| Crystal | Functional | Remark | Result |
|---|---|---|---|
| adatom of W on free-standing monolayer WS2 (2H) under 2% biaxial compression | HSE06 | the same atoms are lower as another defect; not checked against measurements | uncharged-defect formation energy (μ_W from bulk bcc W) 6.97 eV; E_f (q = 0, W-rich) 6.97 eV; E_f (q = 0, S-rich) 9.66 eV |
| (Zr_MoV_Te) pair in suspended monolayer 2H-MoTe2 | rev-vdW-DF2 | not checked against measurements | formation energy when neutral (from hcp Zr, bcc Mo and solid Te) 1.30 eV |
| Sc_Mo in free-standing monolayer 2H-MoSe2 | r2SCAN+rVV10 | not checked against measurements | E_f(q = 0), μ_Sc = μ(hcp Sc), μ_Mo = μ(bcc Mo) -0.24 eV |
| an adatom of Se on free-standing monolayer WSe2 (2H) under 2% biaxial compression | r2SCAN+rVV10 | not checked against measurements | formation energy in the neutral charge state (μ_Se from bulk Se) 1.45 eV; E_f (q = 0, W-rich) 2.25 eV; E_f (q = 0, Se-rich) 1.45 eV |
| hydrogen adatom on a free-standing trigonal-prismatic (2H) WTe2 monolayer | r2SCAN+rVV10 | the same atoms are lower as another defect; not checked against measurements | neutral-state formation energy with gaseous H2 as the reference phase 1.71 eV |
| (Hf_MoV_S) pair in suspended monolayer 2H-MoS2 | rev-vdW-DF2 | a lower bound, as the guest's own compounds aren't counted; not checked against measurements | formation energy of the neutral defect (Mo-rich, Hf from hcp Hf) 1.16 eV; formation energy of the neutral defect (S-rich, Hf from hcp Hf) -0.17 eV |
| tin substituting for boron next to an adsorbed hydrogen atom in suspended monolayer h-BN | HSE06 | depends on the cell's size; not checked against measurements | formation energy when neutral (from α-Sn, H2 gas and α-B) 4.36 eV |
| C_Se in free-standing monolayer InSe | HSE06 | not checked against measurements | formation energy when neutral (from graphite and solid Se) 5.12 eV |